DFT results

Within r2SCAN, Mg5MnAg6 [Immm, No. 71] is found to have a g(E_F) of 0.30 per eV per atom.
B33 nitinol was studied in r2SCAN, where its g(E_F) equals 0.38 per eV per atom.
Cu2GeTeSe2 [Imm2, No. 44] was studied in r2SCAN, where its g(E_F) equals 0.026 per eV per atom.
Within r2SCAN, Pd4Ge [P-1, No. 2] is found to have a g(E_F) of 0.47 per eV per atom.
Within r2SCAN, FePdPt2 [R3m, No. 160] is found to have a g(E_F) of 0.78 per eV per atom.
Fe2Pt [Immm] was studied in r2SCAN, where its g(E_F) equals 0.55 per eV per atom.
BaPt2Ga [P63/mmc] was studied in r2SCAN, where its g(E_F) equals 0.39 per eV per atom.
CaY5Ag4 [P4/mmm, No. 123] was studied in r2SCAN, where its g(E_F) equals 0.71 per eV per atom.
PtVSe5 [Cmcm] was studied in r2SCAN+rVV10, where its g(E_F) equals 0.21 per eV per atom.
Within r2SCAN, Mg4Sn5 [I4/mmm, No. 139] is found to have a g(E_F) of 0.49 per eV per atom.
Within r2SCAN, Ag12Ga3Sn [P4/mmm, No. 123] is found to have a g(E_F) of 0.32 per eV per atom.
Hf3Zr3MnTe2 [P-62m, No. 189] was studied in r2SCAN, where its g(E_F) equals 0.55 per eV per atom.
La8SiAs5 [I-4, No. 82] was studied in r2SCAN+rVV10, where its g(E_F) equals 1.03 per eV per atom.
Within r2SCAN, Zr2Pd4ZnAl [P-3m1, No. 164] is found to have a g(E_F) of 0.61 per eV per atom.
Within r2SCAN+rVV10, Li3Cr2PaTe6 [C2/m] is found to have a g(E_F) of 0.29 per eV per atom.
Y6GeC2S3 [C2/m] was studied in r2SCAN, where its g(E_F) equals 0.10 per eV per atom.
Within r2SCAN, Ag3AuF8 [C222, No. 21] is found to have a g(E_F) of 0.33 per eV per atom.
Within r2SCAN, Sc4NiCu2Zn [R-3m, No. 166] is found to have a g(E_F) of 0.56 per eV per atom.
V3Ir7 [C2/m, No. 12] was studied in r2SCAN, where its g(E_F) equals 0.68 per eV per atom.
Within r2SCAN, MnRuRhSi [F-43m, No. 216] is found to have a g(E_F) of 0.34 per eV per atom.
Within r2SCAN, NbVPd4 [C2/m, No. 12] is found to have a g(E_F) of 0.51 per eV per atom.
Within r2SCAN, SmIrSi3 [I4mm, No. 107] is found to have a g(E_F) of 0.26 per eV per atom.
Sr2Ag5Ga3 [P-4m2, No. 115] was studied in r2SCAN, where its g(E_F) equals 0.27 per eV per atom.
Within r2SCAN, VWCr2 [P4/mmm, No. 123] is found to have a g(E_F) of 0.50 per eV per atom.